Computed values

According to r²SCAN, MgCu2SiS2TeSe (space group Cc) has a R at 589 nm of 19.20 %, a RI at 589 nm of 2.436, an extinction coefficient k at 589 nm of 0.503, a RI at 193 nm of 2.247 and an extinction coefficient k at 193 nm of 1.831.

According to r²SCAN, Cr (space group Pm-3n, cubic) has a R at 589 nm of 67.25 %, a RI at 589 nm of 3.860, an extinction coefficient k at 589 nm of 4.850, a RI at 193 nm of 0.836 and an extinction coefficient k at 193 nm of 2.575. When Cr (Im-3m) is measured, the refractive index is 3.18 (at 563.5 nm).

At the MS-B86bl level, Ti2NbMn3 (space group P4/mmm, tetragonal) (-2.25% [001] uniaxial strain, lateral dimensions fixed) shows a R at 589 nm of 56.48 %, a RI at 589 nm of 5.128, an extinction coefficient k at 589 nm of 3.095, a RI at 193 nm of 0.732 and an extinction coefficient k at 193 nm of 2.684.

At the G0W0+BSE level, SrCaSn2O6 (space group P4/mmm) shows a R at 589 nm of 10.84 % and a RI at 589 nm of 1.981.

According to HSE, KNaLiAg3P2 (space group R3m, rhombohedral) (at the lattice parameters of KNaLiAu3P2) (remark: doubtful) has a R at 589 nm of 33.15 % and an extinction coefficient k at 589 nm of 0.819.

According to rev-vdW-DF2, MnNbS4 (space group P2/m, monoclinic) (at the lattice parameters of NbWS4) has a R at 589 nm of 32.21 %, a RI at 589 nm of 2.981, an extinction coefficient k at 589 nm of 1.319, a RI at 193 nm of 1.500 and an extinction coefficient k at 193 nm of 1.693.

At the r²SCAN level, Cu2SnAs2 (space group I-42d) (on the lattice of Cu2GeAs2) shows a R at 589 nm of 50.63 %, a RI at 589 nm of 5.210, an extinction coefficient k at 589 nm of 1.909, a RI at 193 nm of 1.544 and an extinction coefficient k at 193 nm of 2.306.

At the r²SCAN level, CsIF6 (space group R-3m, rhombohedral) shows a R at 589 nm of 6.719 %, a RI at 589 nm of 1.700 and an extinction coefficient k at 589 nm of 0.000.

At the GGA-PBEsol level, CaCdCu4O6 (space group Pmm2) shows a R at 589 nm of 25.52 %, a RI at 589 nm of 1.897, an extinction coefficient k at 589 nm of 1.340, a RI at 193 nm of 1.755 and an extinction coefficient k at 193 nm of 1.081.

At the GGA-PBEsol level, AuTlI4 (space group C2/m) (at 2 GPa) shows a R at 589 nm of 29.93 %, a RI at 589 nm of 1.958, an extinction coefficient k at 589 nm of 1.558, a RI at 193 nm of 1.319 and an extinction coefficient k at 193 nm of 1.489.

At the HSE06+BSE level, HfZr3O8 (space group P422, tetragonal) shows a R at 589 nm of 14.61 % and a RI at 589 nm of 2.237.

At the DFT-LDA level, TaP (space group I41md, tetragonal) (biaxially strained by +3% in the (100) plane, cell otherwise fixed) shows a R at 589 nm of 47.46 %, a RI at 589 nm of 4.030, an extinction coefficient k at 589 nm of 2.320, a RI at 193 nm of 2.324 and an extinction coefficient k at 193 nm of 2.748.

According to HSE06+BSE, moissanite-6H (SiC) ([1-100], [11-20] shear strain component = +0.75%) has a R at 589 nm of 20.96 % and a RI at 589 nm of 2.688. Experiment gives unstrained SiC (α, 6H, P63mc) a refractive index of 2.67.

According to GGA-PBEsol, Pb3HgTe4 (space group P4/mmm, tetragonal) (under 6 GPa pressure) has a R at 589 nm of 68.20 %, an extinction coefficient k at 589 nm of 5.046, a RI at 193 nm of 1.374 and an extinction coefficient k at 193 nm of 1.881.

According to GGA-PBEsol, Ti2Zr2O (space group P4/mmm) (+1.6% biaxial strain in the (110) plane) has a R at 589 nm of 61.36 %, a RI at 589 nm of 3.106, an extinction coefficient k at 589 nm of 3.910, a RI at 193 nm of 1.033 and an extinction coefficient k at 193 nm of 1.888.

According to GGA-PBEsol, Hf2Ni4ZnGa (space group P-3m1) (+1.6% uniaxial strain along [1-100]) has a R at 589 nm of 47.39 %, a RI at 589 nm of 2.705, an extinction coefficient k at 589 nm of 2.615, a RI at 193 nm of 1.361 and an extinction coefficient k at 193 nm of 2.248.